First-principles data

Within CCSD(T)//PBE0-D3(BJ), the gas-phase reaction Se(NEtMe)2 → SeH(NEtMe) + MeN=CHMe (remark: not checked against measurements) is found to have an activation enthalpy at 298 K (one step) of 178.9 kJ/mol.
Within transition-state theory on r²SCAN+rVV10, the reaction aniline → NHPh* + H* (by N-H scission, with the H going to the surface's O) on Ru(0001), with a quarter layer of O in hcp hollows (2×2) (1.01 nm² cell, gas at 10 Pa) (remark: this method missed its lab check on sticking probabilities; the product can fall back, so it assumes a further step that takes 1 s; the saddle may be that of another motion; with estimated vibrations) is found to have a log10 of the net rate per site in s⁻¹, ignoring competing reactions (150 °C) of -7.6, a log10 of the net rate per site in s⁻¹, ignoring competing reactions (250 °C) of -6.2, a log10 of the net rate per site in s⁻¹, ignoring competing reactions (350 °C) of -5.7 and a log10 of the net rate per site in s⁻¹, ignoring competing reactions (450 °C) of -6.7.
Within PBE0-D3(BJ) on r²SCAN+rVV10 geometries, the reaction Si-N + HF → Si-F + H-N of one molecule with one Si-N bond in Si40O40N18C10H14 model of amorphous SiOCN with 11 at.% hydrogen (at one 1.73 Å bond picked for a low transition state, with the attacked Si bonded to 2 O, 1 N and 1 C, and the leaving N to 3 Si at angles of 107° and 135° to the bond) (remark: the glass is a bond-switching model; the highest of 2 saddles; the attacked bond doesn't fully break) is found to have a calculated gap of the cell at Γ (at the transition state) of 6.57 eV.
Within LDA on rescaled PBEsol geometries, the (5 -1 1) surface plane of cubic Al (Fm-3m) (unreconstructed, vicinal to (100)) (remark: not checked against measurements) is found to have a work function of 4.36 eV.
Within optB88-vdW//rev-vdW-DF2, HCl* + * → Cl* + H* on Mo(321), with * a surface site (remark: not checked against measurements) is found to have a reaction energy (each species adsorbed separately) of -2.81 eV.
Within DFT-HSE06, wurtzite Al0.67Sc0.33N:Si with 18.8% cation-site substitution and 6.25% of cation sites vacant for charge compensation (stress-free, one quasi-random Al20Sc16Si9N48 cell) (remark: the same calculation in r2SCAN+rVV10 missed its lab check) is found to have an optical permittivity perpendicular to c of 4.79 and an optical permittivity along c of 4.94.
a threefold-coordinated Al with a dangling bond (bonded to three N) near Si3N4/Al0.25Ga0.75N interfaces on polar Al0.25Ga0.75N faces (0.7 Å into the Al0.25Ga0.75N from interface 1, the metal face, (0001), of Al0.25Ga0.75N against Si3N4) was studied in TASK (remark: one site in one model; the same calculation in HSE06 failed its lab check on Si and SiC), where its transition level above valence band of Al0.25Ga0.75N (+1/0) equals 2.88 eV.
Within r²SCAN-D4//ωB97X-D3(BJ), the gas-phase dissociative electron attachment e⁻ + AlMe3(NMe3) → AlMe2(NMe3) + CH3⁻ (remark: not checked against measurements) is found to have a thermochemical threshold energy at 0 K of 3.52 eV.